First-principles data

Q: What does DFT-r2SCAN give for SnO(SO₄) [C2/c]?
A: The magnetic moment per atom is 0.00 μ_B/atom.

Task: estimate the DFT-r2SCAN result for the (100) facet of La₃PbO [Pm-3m].
Answer: specific surface energy 0.79 J m-2

Task: estimate the DFT-r2SCAN result for CsRbNa₄O₃ [I4mm].
Answer: calculated density 3.76 g/cm3, energy relative to competing phases 15 meV/atom and E_coh per atom 2.84 eV atom⁻¹

Q: What does PBEsol give for MoTe2: monolayer MoTe2 with 1 N, 1 O and 1 H added, and 1 Mo removed, structure 5be29d?
A: The energy change from the start is 0.63 eV.

Task: estimate the DFT-r2SCAN result for BaNi₂Ge₂ [I4/mmm].
Answer: magnetic moment per atom 0.00 μ_B/atom

Q: What does DFT-r2SCAN give for potassium calcium fluoride [Pnma]?
A: The calculated density is 2.73 g/cm3, the energy relative to competing phases is 1 meV/atom and the E_coh per atom is 4.83 eV atom⁻¹.
Experiment gives KCaF3 (Pnma) a density of 2.67 g/cm³ (single crystal, laser host, lightly Yb-doped).

Task: estimate the DFT-PBE result for NaCl-type yttrium antimonide.
Answer: magnetic moment per atom 0.00 μ_B/atom

Q: What does DFT-r2SCAN give for Os₃IrB₄ [Amm2]?
A: The magnetic moment per atom is 0.00 μ_B/atom.

Q: What does learned potential, on a structure that it relaxed and DFT didn't give for the (0001) facet of Ni₄Tl₂As₃ [R3m]?
A: The MLIP adsorption energy E_ads of O at the MLIP-relaxed geometry is 0.80 eV, the ΔE_ads of OOH (ML potential for both geometry optimisation and energy) is 4.13 eV and the difference in adsorption energies (O minus OOH) from geometry optimisation with a machine-learned force field is -3.33 eV.

Q: What does r²SCAN+rVV10 give for Na3YCl6 [C2]?
A: The calculated density is 2.38 g/cm3 and the E_coh per atom is 3.92 eV atom⁻¹.

Q: What does r²SCAN+rVV10 give for InZrF₇ [P2₁]?
A: The volume is 13.4 A^3/atom.

Q: What does DFT-r2SCAN give for La₂CuNbO₆ [P2₁/c]?
A: The magnetic moment per atom is 0.00 μ_B/atom.